Q: What does DD-r2SCAN give for substitutional Be on the In site in bixbyite indium oxide (at the In site with 6 O neighbors (average distance 2.19 Å), spin moment 1 μB in the 0 charge state and 0 μB in the -1 charge state) (remark: the same atoms are lower as another defect; the host also self-traps holes; such barriers missed their lab check, and real ones can be far lower)?
A: The Marcus capture barrier (hole capture at charge -1) is 0.07 eV.

Q: What does r2SCAN give for interstitial iron atom at the Frank partial dislocation bounding an extrinsic stacking fault in cubic Si (silicon) [Fd-3m] (Burgers vector 1/3⟨111⟩, line along ⟨110⟩, fault plane (111), core structure: 5/7 ring, with every atom fourfold, one defect per 15.4 Å of line) (remark: not checked against measurements; an electronic state is unsure)?
A: The transition level above the bulk valence band (+1/0, at the core) is 0.25 eV and the transition level above the bulk valence band (+1/0, in the bulk) is 0.15 eV.

Task: estimate the ωB97X-D3(BJ) result for gaseous S(OMe)2 (name: dimethoxosulfur).
Answer: Hirshfeld charge on the S atom 0.14 e and Hirshfeld charge on each methoxo ligand -0.07 e

Task: estimate the r2SCAN result for a neutral Al vacancy defect in cubic NiAl (nickel monoaluminide) [Pm-3m] (Δμi ≤ 0 and vacancy E_f ≥ 0 as the only bounds on the rich limits, no limits from other compounds) (remark: not checked against measurements; the vacancy reconstructs).
Answer: formation energy (Ni-rich) 0.96 eV and formation energy (Al-rich) 2.01 eV

Q: What does transition-state theory on ωB97M-V//r2SCAN+rVV10 give for the reaction [C5H9O2]* + Mo(CO)6 → [C5H9O2]Mo(CO)5* + CO at a full inhibitor layer of pivalic acid (bound by tBuCOOH + OH* → C5H9O2* + H2O; 2.8 per nm²) on amorphous SiO2 with 4.1 OH per 100 Å² of surface (A = 1.45 nm², P = 10 Pa) (remark: not checked against measurements; one patch of a glass that a learned potential made; the slab has a lower form; with estimated vibrations)?
A: The Arrhenius activation energy of the reaction from the adsorbed state (250 °C) is 1.39 eV, the log10 of the rate constant of the reaction from the adsorbed state in s⁻¹ (250 °C) is -0.7, the log10 of the reverse rate constant in s⁻¹ (250 °C) is 8.6 and the log10 of the reaction probability per collision (250 °C) is -12.5.

Task: estimate the r2SCAN result for a CuInP2S6-type monolayer of CuInP2S6 (at +2% biaxial strain, in a form with the mobile ion in the middle plane, moved towards the other metal, on the polar form's lattice) (remark: not checked against measurements).
Answer: energy relative to the polar form 279.24 meV per 10-atom cell

Q: What does r2SCAN+rVV10 give for BCl3 adsorbate on a clean bixbyite Y2O3(111) slab (coverage 0.52 per nm², reacted: split into BCl2 (on O) and Cl (on Y), 1 B-Cl bond opened) (remark: not checked against measurements; other products may be lower)?
A: The reactive adsorption energy from the gas (negative if exothermic) is -4.29 eV.

Q: What does rev-vdW-DF2 give for layer of Cl adatoms on the (111) surface of Al3Sc with mixed Al-Sc termination (cell cross-section 1.16 nm^2) (remark: not checked against measurements)?
A: The mean formation energy per adsorbate (0.9 per nm², against Cl2(g)) is -2.60 eV, the mean formation energy per adsorbate (3.4 per nm², against Cl2(g)) is -2.58 eV, the mean formation energy per adsorbate (5.2 per nm², against Cl2(g)) is -2.52 eV, the mean formation energy per adsorbate (6.9 per nm², against Cl2(g)) is -2.47 eV, the mean formation energy per adsorbate (8.6 per nm², against Cl2(g)) is -2.41 eV and the mean formation energy per adsorbate (10.3 per nm², against Cl2(g)) is -2.37 eV.

Q: What does rev-vdW-DF2 give for a single Ge_Si defect 2.5 Å beneath the Si-terminated t-MoSi2(112) surface (remark: this method missed its lab check on pure metals)?
A: The substitution energy (Ge taken from solid Ge, Si returned to solid Si) is 0.70 eV and the segregation energy (from the like site 4.4 Å deep, negative if this site is favored) is 0.12 eV.

Q: What does r2SCAN + a Boltzmann size-effect model give for hcp zinc (J ∥ [11-20] on (0001), single crystal, Fuchs-Sondheimer-type diffuse surfaces with p = 0)?
A: The thin-film resistivity at 295 K (5 nm thick) is 12.8 μΩ cm, the thin-film resistivity at 295 K (10 nm thick) is 10.1 μΩ cm and the thin-film resistivity at 295 K (20 nm thick) is 8.56 μΩ cm.

Q: What does r2SCAN+rVV10 give for the reaction SiH3Cl(g) → SiH3* + Cl* (dissociative adsorption) at two neighbouring top atoms (bare Si and bare Si) on 4H-SiC(0001) with all other sites capped by H (periodic surface cell, 0.98 nm²) (remark: not checked against measurements; its electronic state is in doubt)?
A: The adsorption energy before reaction (negative if bound) is -0.25 eV and the reaction energy (from the separated reactants to the product) is -3.19 eV.

Q: What does PBEsol give for interstitial B in diamond-cubic Ge [Fd-3m] (charge +1) (remark: from a small supercell, whose images affect the defect strongly; the host's gap nearly or wholly closes in this functional; the force constants are rough)?
A: The on-site force constant of B (softest direction) is 5.7 eV/Å², the on-site force constant of B (intermediate direction) is 5.7 eV/Å² and the on-site force constant of B (stiffest direction) is 11.9 eV/Å².

Q: What does transition-state theory on rev-vdW-DF2//r2SCAN+rVV10 give for the reaction Si3H8(g) → SiH(SiH3)2* + H* (dissociative adsorption; SiH(SiH3)2 goes to the Ge atom and H to the Si atom) at the two atoms of one dimer (bare Si and bare Ge) on clean Si(001)-2×1 (2.36 nm² cell) (remark: r2SCAN+rVV10 missed its lab check on barriers)?
A: The log10 of the rate constant of crossing the barrier in s⁻¹ (from the adsorbed state, 800 °C) is 9.9 and the log10 of the rate constant of crossing the barrier in s⁻¹ (from the adsorbed state, 1000 °C) is 10.1.

Task: estimate the ωB97X-D3(BJ) result for gaseous Sn(NH2)⁻ (triplet, anion of: amidotin).
Answer: zero-point energy 0.640 eV

Q: What does r2SCAN give for B on O's site in hexagonal La2O3 [P-3m1] (on the 1a site with 6 La + 6 O neighbours at a mean 2.94 Å) (remark: the spin is unsure)?
A: The unpaired electrons (charge +5) is 0.0, the unpaired electrons (charge +1) is 2, the unpaired electrons (charge 0) is 3, the unpaired electrons (charge -1) is 2, the unpaired electrons (charge -2) is 1 and the unpaired electrons (charge -3) is 0.0.

Task: estimate the optB88-vdW//rev-vdW-DF2 result for COH* → OH* + C* on Si-terminated TiSi2(111) in the C54 structure (remark: the same calculation in rev-vdW-DF2 missed its lab check).
Answer: activation barrier from the adsorbed reactant 0.20 eV

Q: What does PBE0-D3(BJ)//ωB97X-D3(BJ) give for the reactant complex of the gas-phase protolysis Ga(CH3)3 + HCOOH → Ga(HCOO)(CH3)2 + CH4 (singlet) (remark: not checked against measurements)?
A: The enthalpy at 298 K relative to the separated reactants is -48.5 kJ/mol.

Task: estimate the ωB97M-V/SMD//B3LYP-D4 with no outer waters result for the [Ru(S2O3)(H2O)5]⁺ cation in water (octahedral, doublet, ligand bound by 1 S; ligand, in any protonation state: thiosulfate).
Answer: Wiberg bond order from Ru to the ligand's S 0.98, lowest Wiberg bond order from Ru to water 0.24 and highest Wiberg bond order from Ru to water 0.38

Task: estimate the one-shot HSE06 on r2SCAN+rVV10 orbitals and geometries result for a vacuum-separated HfO2 (110) slab containing 8 cation planes and constructed from the non-centrosymmetric orthorhombic structure (space group Pca2_1) (polar direction c, surface excess of 3 O per 36 Å² on each side, as peroxo species) (remark: not checked against measurements).
Answer: surface energy (mean of both faces, relative to the crystal and free O2 at 0 K) 2.46 J/m2, energy relative to the bulk monoclinic (P21/c) phase and free O2 at 0 K 770.9 meV per cation, energy of the crystal that it was cut from relative to the bulk monoclinic (P21/c) phase 71.9 meV per cation, energy change from the bare film (per O added as a peroxide, taking up O2, negative if favorable) 0.595 eV and change in ionisation energy from the bare film (from the bulk band edge, mean of both faces) 2.25 eV

Q: What does r2SCAN + Boltzmann transport with a constant mean free path give for Li8Pb3 [R-3m] (r2SCAN structure) (remark: this method missed its lab check; the bands' parts of the mean Hall coefficient nearly cancel, so unequal scattering could change even its sign; so anisotropic that a polycrystal's value can lie far from the mean)?
A: The ordinary weak-field Hall coefficient at 295 K (negative if electron-like) (field along a) is 0.016 ×10⁻¹⁰ m³/C, the ordinary weak-field Hall coefficient at 295 K (negative if electron-like) (field along c) is 3.74 ×10⁻¹⁰ m³/C and the ordinary weak-field Hall coefficient at 295 K (negative if electron-like) (averaged over directions) is 1.26 ×10⁻¹⁰ m³/C.

Q: What does rev-vdW-DF2 give for CH2C(O)CHC(CH2)O* on Ru(10-15) (remark: this method missed its lab check)?
A: The formation energy (against CH4(g), H2O(g) and H2(g)) is 3.20 eV.

Task: estimate the r2SCAN+rVV10 result for a slab of Pca2_1 Hf0.5Zr0.5O2(001) in contact on both sides with the Si face of short-circuited CoSi2(001) electrodes (8 cation planes thick, ordered alloy, fluorite-type CoSi2 strained to fit the film, abrupt single-domain model, polarization counted from cubic fluorite, with 1 O removed for each outermost cation at its top interface) (remark: not checked against measurements; the electrode is strained by up to 5.1%).
Answer: difference between the polarities in the two interfaces' mean electron barrier (polarized up minus down) -0.67 eV, energy difference between the polarities (polarized up minus down) 0.93 J/m² and voltage on the top electrode that makes both polarities equally stable (to first order) -0.95 V

Task: estimate the r2SCAN ΔSCF on r2SCAN+rVV10 geometries result for a Hf atom (in Cl4H5HfN3Ta; bonded to 3 N, and to 4 N of the surface) of the adsorbed product of the step Hf-N-H* + TaCl5 → Hf-N-TaCl4* + HCl (earlier: HfCl4 binds at N-H and loses Cl as HCl, then NH3 replaces the grafted group's Cl with NH2, releasing HCl (three times)) on β-Si3N4(0001) (6.0 NH2/nm², 6.0 NH/nm²) (coverage = 0.67/nm2) (remark: its lab check passed, but had no case like this; its calibration, in a metal, may not carry over; the product may have lower forms; less sure for a transition metal in a compound).
Answer: core-level Hf 4f7/2 binding energy (from the vacuum level of the adsorbate-free surface, calibrated to one measured line) 19.39 eV

Q: What does r2SCAN-D4//ωB97X-D3(BJ) give for the reaction WOCl2(g) + e⁻ → WOCl(g) + Cl⁻(g) (remark: not checked against measurements; a ground state's spin is unsure)?
A: The thermochemical threshold energy at 0 K is 1.16 eV.

Q: What does ωB97X-D3(BJ) give for the product complex of the gas-phase reaction WF6 + HOSiH2OSiH2OH → W(OSiH2OSiH2OH)F5 + HF (singlet; second reactant: a molecular model of a pair of neighbouring silanols; surface modeled: silica)?
A: The entropy at 298 K and 1 bar relative to the separated reactants is -154.7 J/(mol K) and the total Hirshfeld charge on the first reactant's atoms is -0.16 e.

Task: estimate the harmonic transition-state theory on optB88-vdW//rev-vdW-DF2 result for the ligand-dissociation step Ni(cyclo[C(CHCH3)CHCHCHCH])* ⟶ Ni* + cyclo[C(CHCH3)CHCHCHCH]* at the Ni(111) surface (remark: the same calculation in rev-vdW-DF2 missed its lab check on barriers).
Answer: log10 of the forward rate constant in s⁻¹ (200 °C) 9.0, log10 of the forward rate constant in s⁻¹ (300 °C) 9.6, log10 of the forward rate constant in s⁻¹ (400 °C) 10.0 and log10 of the backward rate constant in s⁻¹ (300 °C, per site at unit coverages) 9.7

Task: estimate the r2SCAN+rVV10//rev-vdW-DF2 result for SiH2* on Mo(111) (remark: the same calculation in rev-vdW-DF2 missed its lab check).
Answer: formation energy (against SiH4(g) and H2(g)) -2.55 eV

Q: What does B2GP-PLYP-D3(BJ)//ωB97X-D3(BJ) give for gaseous FeI2(CO)3 (name: tricarbonyldiiodoiron) (remark: a ground state's spin is unsure)?
A: The electronic energy of the singlet relative to the triplet is -0.18 eV and the electronic energy of the quintet relative to the triplet is 0.30 eV.

Q: What does r2SCAN+rVV10//rev-vdW-DF2 give for SiCl2I* on Si-terminated NiSi2(111) (remark: the same calculation in rev-vdW-DF2 missed its lab check)?
A: The formation energy (against HCl(g), SiH4(g), HI(g) and H2(g)) is -3.47 eV.

Q: What does ωB97M-V/C-PCM//B3LYP-D4 give for hydrolysis of the Ti–O bond in the TiO2 cluster model Ti(OH)2F-OTi(OH)3 by H2O in aqueous solution (hydrolysis in pure water, 3 additional explicit water molecules) (remark: this method missed its lab check; the metal has fewer neighbors than in many solids, so may react far more easily than its film; the metal may hold too few waters; ωB97M-V's barriers on metals are below measured ones; forms with a further bridge, which can be much lower, were left out)?
A: The Gibbs energy barrier at 25 °C (largest rise from the reactants or any minimum reached first) is 43.1 kJ/mol and the log10 of the Eyring rate per bond in s⁻¹ (25 °C, in pure water) is 5.2.

Task: estimate the r2SCAN+rVV10 result for a gain peak (mostly the Ga-H stretch of GaH bonded to three N) in the infrared difference spectrum (after less before, reacting groups only, field normal to the surface, 20 cm-1 line width) of the step H2(g) → H* + H* (at an adatom and the nearest rest atom (bare Ga and bare Ga)) on clean GaN(0001)-2×2 with Ga adatoms (1.0 nm² cell) (remark: not checked against measurements; the product may have lower forms).
Answer: infrared intensity gained (per cell, as that of one line of the same height) 15 km/mol

Q: What does PBE0-D3(BJ) give for the gas-phase reaction TeF2 + H2O → TeF(OH) + HF (remark: not checked against measurements; the barrier from the reactants' complex may be much higher)?
A: The activation enthalpy at 298 K (one step, from separated reactants) is 10.0 kJ/mol and the activation entropy at 298 K and 1 bar (one step, from separated reactants) is -149 J/(mol K).